First-principles data

Formula  Space group  System  Functional  Remark  Result
WC  P-6m2  random distribution of tungsten vacancies, W-site fraction 12%, overall site fraction 5.9/100, no phonons, direction-averaged  PBEsol + Kubo-Greenwood  not checked against measurements; some light atoms bonded to each other  residual resistivity ρ_0 266 μΩ cm; concentration-normalised residual resistivity of the defects 45 μΩ cm per % of sites
Ru₂Al₃  I4/mmm  anti-site disordering, S_LRO = 0.00, versus 1 for the ordered crystal and 0 for random site occupancy, static ions, orientational average  PBEsol + Kubo-Greenwood  not checked against measurements; run without spin, though such a defect may be magnetic; the lattice partly rebuilt itself on relaxing; a cell changed shape, which a film might not allow  residual resistivity ρ_0 212 μΩ cm
Al  Fm-3m  randomly located oxygen interstitial defects (O_i), N_defects/N_sites = 5.8/100, static ions, directional average  PBEsol + Kubo-Greenwood  not checked against measurements  residual resistivity ρ_0 16.6 μΩ cm; concentration-normalised residual resistivity of the defects 2.9 μΩ cm per % of sites
Al₃Nb  I4/mmm  random distribution of aluminum vacancies, tetragonal D022, Al-site defect fraction 16%, equivalent to 12.0 in every 100 lattice sites, static atoms, orientationally averaged  LDA + Kubo-Greenwood on PBEsol geometries  not checked against measurements; may be somewhat high, as the method gives the perfect crystal a resistivity too; the host has few or slow carriers, so it may be off severalfold; the lattice partly rebuilt itself on relaxing; a cell changed shape, which a film might not allow; not fully relaxed  residual resistivity ρ_0 241 μΩ cm; concentration-normalised residual resistivity of the defects 20 μΩ cm per % of sites